Cs4IrO4 [C2/m] / DFT-HSE06 / calculated band gap: 2.11 eV
WMo2Si6 [C222] / DFT-PBEsol / calculated band gap: 0.00 eV
Li2ZnSnS2Se2 [C2] / ωB97X / calculated band gap: 6.96 eV
ordered Mg0.5Zn0.5O [Pmmn], at 4 GPa / DFT-HSE06 / calculated band gap: 4.35 eV; vs lab value: Mg0.5Zn0.5O (alloy): band gap 4.5 eV (film)
WZrSi2 [Imm2] / HISS / calculated band gap: 0.00 eV
ordered Ba3In2As0.5P3.5 [P1] / DD-r2SCANH / calculated band gap: 2.01 eV
Pd5CdP [P4/mmm] / r2SCAN+rVV10+SOC / calculated band gap: 0.00 eV
ZrIrIn5 [P4/mmm] / DFT-PBEsol / calculated band gap: 0.00 eV
AuRbCsF6 [Cm], +3% biaxial strain in the (010) plane / vdW-DF-cx / calculated band gap: 0.00 eV
ordered TlGaSe1.5Te0.5 [R3m] / revPBE0 / calculated band gap: 0.95 eV
ordered CsBaAs0.5Sb0.5 [P4mm], at 2 GPa / HSE12 / calculated band gap: 1.96 eV
Cu2NiCoRu2Ti6 [I4mm] / DFT-PBEsol / calculated band gap: 0.00 eV